1. tetragonal Ru-Pt compound RuPt (space group P4/mmm, tetragonal), -1.6% biaxial strain parallel to (001): DFT (r2SCAN) electronic DOS in a window of about ±0.2 eV centered on the Fermi energy 1.297 states/eV per atom, mean Fermi velocity ⟨v_F⟩ 5.002 10⁵ m/s, average of the two in-plane principal stresses (tension taken as positive) -7.599 GPa
2. monoclinic Ta-W compound TaW7 (space group C2/m, monoclinic), -2.25% (001) biaxial strain, out-of-plane dimension fixed: DFT-PBE electronic DOS in a window of about ±0.2 eV centered on the Fermi energy 0.387 states/eV per atom, elastic strain energy 36.97 meV/atom, average of the two in-plane principal stresses (tension taken as positive) -17.03 GPa
3. cubic Au-Sc-Zn compound AuScZn2 (space group Fm-3m, cubic): DFT-PBEsol electronic DOS in a window of about ±0.2 eV centered on the Fermi energy 0.326 states/eV per atom, mean Fermi velocity ⟨v_F⟩ 6.503 10⁵ m/s
4. orthorhombic FeNiB2 (iron nickel boride) (space group Pmc2_1, orthorhombic): revPBE (remark: doubtful) electronic DOS in a window of about ±0.2 eV centered on the Fermi energy 0.219 states/eV per atom
5. kappa-AlCo3C (space group Pm-3m), on the lattice of MgCo3C: DFT-PBEsol (remark: doubtful) electronic DOS in a window of about ±0.2 eV centered on the Fermi energy 0.541 states/eV per atom
6. tetragonal Ti-Ta-Nb-Ru compound Ti2TaNbRu4 (space group P4/mmm, tetragonal), uniaxial strain ∥ [110]: +2%, transverse dimensions constant: DFT-PBE (remark: doubtful) electronic DOS in a window of about ±0.2 eV centered on the Fermi energy 0.901 states/eV per atom
7. ZrSeTe, sheet: DFT-PBE electronic DOS in a window of about ±0.2 eV centered on the Fermi energy 0.214 states/eV per atom
8. cubic Y-Sc-Cu compound Y3ScCu4 (space group Im-3m, cubic), +3% biaxial strain parallel to (001): DFT (LDA) (remark: doubtful: the k-mesh, or the interpolation on it, may be too coarse) electronic DOS in a window of about ±0.2 eV centered on the Fermi energy 0.650 states/eV per atom
9. Mg3Au (space group P63/mmc), +0.8% biaxial strain in the (0001) plane: optB88-vdW electronic DOS in a window of about ±0.2 eV centered on the Fermi energy 0.271 states/eV per atom, elastic strain energy 1.118 meV/atom, average of the two in-plane principal stresses (tension taken as positive) 1.128 GPa
10. tetragonal MgZnSe2 (magnesium zinc selenide) (space group P4/mmm, tetragonal), [110], [001] shear strain component = +4.5%: WC (remark: doubtful) electronic DOS in a window of about ±0.2 eV centered on the Fermi energy 0.148 states/eV per atom
11. cubic Sr2RuSnO6 (strontium ruthenium tin oxide) (space group Fm-3m, cubic): DFT-PBEsol electronic DOS in a window of about ±0.2 eV centered on the Fermi energy 0.414 states/eV per atom, spin polarization ratio near the Fermi energy -91.93 %
12. NiAs-type cobalt monoarsenide: DFT-PBEsol electronic DOS in a window of about ±0.2 eV centered on the Fermi energy 0.688 states/eV per atom
13. cubic Cu-Pd-Sn compound Cu2PdSn (space group Fm-3m, cubic): DFT-PBEsol electronic DOS in a window of about ±0.2 eV centered on the Fermi energy 0.330 states/eV per atom, mean Fermi velocity ⟨v_F⟩ 9.780 10⁵ m/s
14. cubic Hf-Zr compound HfZr (space group Pm-3m, cubic): DFT (LDA) electronic DOS in a window of about ±0.2 eV centered on the Fermi energy 1.602 states/eV per atom, mean Fermi velocity ⟨v_F⟩ 4.326 10⁵ m/s, total energy with respect to the P-6m2 structure 95.27 meV/atom
15. rhombohedral GeSi3C6 (space group R3m, rhombohedral): DFT-PBE electronic DOS in a window of about ±0.2 eV centered on the Fermi energy 0.169 states/eV per atom
16. monoclinic TaHfGe2Si2 (space group C2, monoclinic): rSCAN electronic DOS in a window of about ±0.2 eV centered on the Fermi energy 0.247 states/eV per atom
17. orthorhombic GaInAsSb (space group Pmm2, orthorhombic), at 2 GPa: DFT-PBE electronic DOS in a window of about ±0.2 eV centered on the Fermi energy 0.392 states/eV per atom
18. tetragonal Fe-Pt-Ni compound Fe5Pt2Ni3 (space group P4/mmm, tetragonal), +1% biaxial strain parallel to (001): WC electronic DOS in a window of about ±0.2 eV centered on the Fermi energy 0.757 states/eV per atom, spin polarization ratio near the Fermi energy -50.12 %, maximum atom-resolved spin moment 2.767 Bohr magnetons
19. orthorhombic CuGe3Te4 (space group Cmmm, orthorhombic), at 6 GPa: DFT-PBE electronic DOS in a window of about ±0.2 eV centered on the Fermi energy 0.365 states/eV per atom
20. MoCSi (space group I4mm), +1.6% biaxial strain in the (001) plane: DFT (r2SCAN) electronic DOS in a window of about ±0.2 eV centered on the Fermi energy 0.674 states/eV per atom, mean Fermi velocity ⟨v_F⟩ 4.364 10⁵ m/s, elastic strain energy 6.399 meV/atom, average of the two in-plane principal stresses (tension taken as positive) 3.329 GPa
21. bcc Fe (space group Im-3m), +1% biaxial strain in the (001) plane: DFT-PBEsol electronic DOS in a window of about ±0.2 eV centered on the Fermi energy 0.924 states/eV per atom, mean Fermi velocity ⟨v_F⟩ 4.050 10⁵ m/s, spin polarization ratio near the Fermi energy 47.68 %, maximum atom-resolved spin moment 2.192 Bohr magnetons; vs experiment: unstrained Fe (α, Im-3m): ordered moment 2.175 μB (for Fe, 300 K, spin moment)
22. HgPSe2 (space group R-3m): DFT-PBE electronic DOS in a window of about ±0.2 eV centered on the Fermi energy 0.509 states/eV per atom, mean Fermi velocity ⟨v_F⟩ 6.478 10⁵ m/s
23. rhombohedral Mn3FeSi4 (manganese iron silicide) (space group R3, rhombohedral), [1-100], [0001] shear strain component = +1.5%: DFT-PBEsol electronic DOS in a window of about ±0.2 eV centered on the Fermi energy 0.764 states/eV per atom, spin polarization ratio near the Fermi energy -39.16 %, maximum atom-resolved spin moment 0.838 Bohr magnetons, elastic strain energy 1.110 meV/atom, shear stress 2.123 GPa
24. NiAs-type platinum monobismuthide: DFT (r2SCAN) electronic DOS in a window of about ±0.2 eV centered on the Fermi energy 0.439 states/eV per atom, mean Fermi velocity ⟨v_F⟩ 9.347 10⁵ m/s